Computed values

crystal, symmetry, functional, net magnetic moment [μB per atom]
Rb₂ZrTe₂Se, "Cmc2₁, #36", r²SCAN+rVV10, 0.00